Simulation summary

DFT-PBEsol run on Cu [Fm-3m], substitutional Ag dopant (Ag_Cu) (remark: this method missed its lab check) finished: principal value of the isotropic elastic dipole tensor, P (positive = expansive) = 6.1 eV